First-principles data

| formula | symmetry | system | functional | remark | result |
|---|---|---|---|---|---|
| Sb2SSeTe(010) slab | P21/m | 6.1 Å film | HSEsol | doubtful: the cell's symmetry or starting geometry may have kept it from a lower structure | ionization energy 4.95 eV |
| ordered SbCl1.5I1.5 | P31m | freestanding sheet, 2 layers | PBE0@PBE | - | calculated band gap 3.15 eV |
| CsCl-type SiRu | Pm-3m | Hf substituting for Si, 1 in 16 | PBE | - | density of states within about 0.4 eV of the Fermi level 0.177 states/eV per atom |
| Sn3Si5Ge8 | P1 | neutral Sn vacancy (site 2 of 3), 32-atom cell | HSEsol | doubtful: the step to a band edge, which was taken from another method's bands, may not hold here | calculated gap between filled and empty levels 0.000 eV |
| O'3-NaNiO2 | - | neutral vacancy on the Na sublattice (VNa), 36-atom cell | PBE | - | mean outward shift of the defect site's first shell of neighbours 0.093 Å; largest shift of a host atom 0.232 Å |
| InAl2N3 | - | (11-20) film, about 10 Å thick (on the ordered crystal's own axes), with Sc for the outermost In | PBE | - | calculated band gap 1.52 eV |
| PdAl | - | film with its surfaces parallel to the (110) planes, about 9 Å thick | PBE | - | density of states within about 0.2 eV of the Fermi level 0.393 states/eV per atom |
| NbWSe4 | P-6m2 | - | optB88-vdW | - | density of states within about 0.4 eV of the Fermi level 0.399 states/eV per atom |
| CsBrF4 | C2/m | S-on-Br substitution (SBr) (site 2 of 2), 1 in 4 | HSE06@PBE | - | calculated widest gap near the Fermi level 3.171 eV; calculated gap between filled and empty levels 3.171 eV; net spin moment of the cell 1 μB; largest spin moment on one atom 0.397 μB |
| ordered AlP0.5As0.5(11-20) slab | R3m | 17.9 Å film | PBEsol | - | ionization energy 5.45 eV |
| Ta3W2Cr3N4 | P4mm | - | r2SCAN | - | density of states within about 0.4 eV of the Fermi level 0.335 states/eV per atom |
| Bi3Se4 | R-3m | freestanding sheet, 1 layer | LDA | doubtful | cleavage energy 0.38 J/m2 |